Relaxed structures from a DFT study of a free-standing (100) film of 6 cation layers cut from rutile (P42/mnm) TiO2; 2×2 cell, with 3 HF taken up on each face per 54 Å² cell

They can include metastable forms, forms that only their symmetry keeps from distorting, and reference structures, such as a clean host or a free molecule. Many lattices were held, and may come from another functional. Learned potentials proposed many of the starting structures, and made any amorphous part.

A film (6 F, 6 H, 48 O and 24 Ti atoms), relaxed in r2SCAN+rVV10:
84
Lattice="5.9013 0 0 0 9.1678 0 0 0 28.3" pbc="T T F"
F 3.067 1.411 7.023
H 1.481 7.468 7.111
H 4.174 2.811 7.185
F 2.948 6.043 7.16
F 5.845 6.016 7.153
H 4.477 7.425 7.171
O 4.387 3.711 7.489
O 1.454 8.379 7.454
O 4.472 8.352 7.476
O 1.455 3.775 7.55
Ti 2.957 0.182 8.342
Ti 0.04 4.599 8.312
Ti 2.844 4.639 8.325
Ti 0.004 9.055 8.625
O 1.457 0.961 9.197
O 4.466 0.955 9.214
O 1.441 5.517 9.355
O 4.416 5.499 9.354
O 2.947 3.214 9.82
O 5.89 3.221 9.823
O 2.948 7.799 9.82
O 0.001 7.791 9.851
Ti 4.422 2.42 10.727
Ti 4.398 6.749 10.659
Ti 1.565 6.878 10.733
Ti 1.464 2.379 10.762
O 0.002 1.396 11.574
O 2.94 1.39 11.568
O 2.948 5.992 11.635
O 5.901 6.002 11.639
O 1.475 3.708 12.13
O 4.418 3.709 12.133
O 1.47 8.279 12.118
O 4.424 8.284 12.126
Ti 2.992 0.028 12.969
Ti 0.004 4.689 13.018
Ti 5.881 9.136 12.969
Ti 2.954 4.601 13.108
O 1.477 0.937 13.891
O 4.417 0.938 13.89
O 1.474 5.504 13.923
O 4.42 5.506 13.92
O 0 3.204 14.418
O 2.945 3.208 14.419
O 0.004 7.824 14.429
O 2.94 7.825 14.431
Ti 1.459 2.239 15.21
Ti 4.45 2.337 15.307
Ti 4.396 6.925 15.399
Ti 1.48 6.976 15.351
O 0 1.407 16.205
O 2.944 1.409 16.206
O 2.95 6.021 16.203
O 5.89 6.008 16.206
O 1.474 3.706 16.686
O 4.424 3.708 16.682
O 1.464 8.285 16.777
O 4.426 8.291 16.767
Ti 2.947 0.141 17.622
Ti 5.9 0.095 17.638
Ti 2.934 4.465 17.619
Ti 0.099 4.607 17.569
O 1.468 0.94 18.521
O 4.417 0.947 18.515
O 1.465 5.529 18.5
O 4.427 5.51 18.473
O 2.938 3.236 18.977
O 5.867 3.252 18.977
O 2.995 7.843 19.111
O 5.876 7.851 19.125
Ti 4.425 6.758 19.702
Ti 1.372 2.404 20.014
Ti 4.466 2.352 20.021
Ti 1.484 7.05 19.97
O 2.909 1.451 20.836
O 5.884 1.525 20.783
O 2.991 6.069 20.851
O 5.879 6.103 20.874
H 2.693 0.549 21.133
F 1.472 3.791 21.193
F 4.369 3.757 21.192
H 2.993 5.14 21.153
H 0.006 5.193 21.221
F 1.587 8.298 21.277

A film (6 F, 6 H, 48 O and 24 Ti atoms), relaxed in r2SCAN+rVV10:
84
Lattice="5.9013 0 0 0 9.1678 0 0 0 28.7" pbc="T T F"
H 2.085 1.861 7.024
O 2.971 1.477 7.14
H 3.621 2.206 7.178
F 0.147 1.425 7.269
F 2.797 5.999 7.26
H 1.752 7.423 7.377
F 1.456 3.827 7.664
O 4.455 3.878 7.711
O 1.552 8.326 7.692
O 4.491 8.378 7.757
Ti 0.003 0.093 8.493
Ti 3.089 4.744 8.556
Ti 3.104 9.134 8.624
Ti 5.878 4.461 8.752
O 1.417 5.596 9.439
O 1.531 0.962 9.51
O 4.473 1.003 9.491
O 4.494 5.595 9.467
O 0.026 3.233 10.019
O 2.946 3.277 9.981
O 2.992 7.833 10.014
O 0.024 7.864 10.043
Ti 1.597 2.258 10.809
Ti 1.472 6.912 10.804
Ti 4.471 2.274 11.016
Ti 4.493 6.964 10.972
O 0.021 1.44 11.808
O 2.991 1.441 11.812
O 0.027 6.037 11.793
O 2.979 6.02 11.77
O 1.499 3.745 12.317
O 4.457 3.743 12.299
O 1.512 8.326 12.33
O 4.444 8.317 12.332
Ti 2.95 4.675 13.14
Ti 0.058 4.596 13.218
Ti 2.952 9.139 13.248
Ti 0.035 0.016 13.254
O 1.503 0.961 14.098
O 4.457 0.957 14.107
O 1.507 5.546 14.098
O 4.45 5.552 14.096
O 0.025 3.258 14.608
O 2.981 3.251 14.605
O 0.032 7.835 14.621
O 2.975 7.836 14.629
Ti 1.551 2.31 15.475
Ti 4.435 2.349 15.458
Ti 4.446 6.847 15.493
Ti 1.515 6.912 15.577
O 0.041 1.45 16.384
O 2.969 1.458 16.385
O 0.023 6.022 16.418
O 2.983 6.025 16.4
O 1.491 3.737 16.909
O 4.462 3.733 16.916
O 1.503 8.301 16.937
O 4.454 8.321 16.915
Ti 0.001 0.1 17.707
Ti 0.014 4.54 17.742
Ti 3.02 0.018 17.89
Ti 2.89 4.553 17.922
O 1.493 0.949 18.699
O 4.455 0.98 18.668
O 4.458 5.521 18.702
O 1.529 5.56 18.739
O 2.948 3.244 19.205
O 0.01 3.281 19.223
O 5.89 7.885 19.247
O 3.061 7.883 19.275
Ti 4.508 6.762 19.965
Ti 1.386 2.233 20.086
Ti 4.477 2.351 20.22
Ti 1.39 7.046 20.16
O 2.929 1.432 21.028
O 5.894 1.484 20.955
F 3.026 6.118 21.049
O 0.025 6.176 21.009
H 2.721 0.527 21.335
F 4.336 3.696 21.432
H 0.856 4.481 21.531
F 1.69 8.294 21.462
O 1.511 3.758 21.565
H 2.394 4.15 21.676

A film (6 F, 6 H, 48 O and 24 Ti atoms), relaxed in r2SCAN+rVV10:
84
Lattice="5.9013 0 0 0 9.1678 0 0 0 28.4" pbc="T T F"
F 3.072 1.407 6.977
H 1.479 7.473 7.045
H 4.17 2.809 7.13
F 2.95 6.05 7.087
F 5.845 6.022 7.082
H 4.486 7.424 7.111
O 4.389 3.713 7.422
O 1.454 8.383 7.39
O 4.476 8.352 7.414
O 1.458 3.782 7.479
Ti 0.042 4.605 8.24
Ti 2.961 0.166 8.291
Ti 2.849 4.649 8.254
Ti 0.005 9.057 8.561
O 1.458 0.964 9.138
O 4.471 0.957 9.155
O 1.444 5.521 9.286
O 4.417 5.503 9.284
O 2.949 3.219 9.748
O 5.894 3.226 9.754
O 0.003 7.793 9.787
O 2.945 7.805 9.753
Ti 4.42 6.737 10.611
Ti 1.458 2.375 10.678
Ti 4.417 2.426 10.652
Ti 1.567 6.879 10.664
O 0.007 1.405 11.507
O 2.945 1.397 11.498
O 0.002 6.001 11.571
O 2.952 5.997 11.573
O 1.483 3.712 12.061
O 4.418 3.713 12.062
O 1.475 8.289 12.051
O 4.429 8.296 12.057
Ti 2.986 0.032 12.882
Ti 5.883 9.157 12.908
Ti 0.014 4.647 12.984
Ti 2.949 4.599 13.022
O 1.482 0.946 13.822
O 4.425 0.946 13.824
O 1.479 5.509 13.855
O 4.424 5.515 13.851
O 0.002 3.227 14.351
O 2.955 3.23 14.355
O 0.012 7.824 14.354
O 2.946 7.822 14.354
Ti 1.497 2.228 15.174
Ti 4.43 2.323 15.24
Ti 4.387 6.896 15.284
Ti 1.481 6.985 15.271
O 0.01 1.422 16.125
O 2.95 1.432 16.129
O 2.961 6.025 16.136
O 5.895 6.022 16.152
O 1.469 3.722 16.641
O 4.44 3.72 16.644
O 1.476 8.298 16.685
O 4.429 8.315 16.66
Ti 0.024 4.579 17.448
Ti 5.884 0.076 17.488
Ti 2.988 0.04 17.648
Ti 2.877 4.533 17.62
O 1.464 0.946 18.441
O 4.434 0.976 18.413
O 4.432 5.515 18.435
O 1.5 5.552 18.46
O 2.928 3.245 18.937
O 5.885 3.286 18.959
O 3.038 7.876 19.012
O 5.862 7.876 18.985
Ti 4.475 6.742 19.699
Ti 1.351 2.257 19.834
Ti 1.367 7.031 19.896
Ti 4.453 2.383 19.952
O 5.868 1.499 20.696
O 0.004 6.162 20.741
O 2.904 1.448 20.761
F 2.994 6.107 20.787
H 2.707 0.545 21.077
F 4.307 3.715 21.177
F 1.655 8.287 21.189
O 1.485 3.769 21.308
H 0.835 4.499 21.269
H 2.371 4.153 21.423
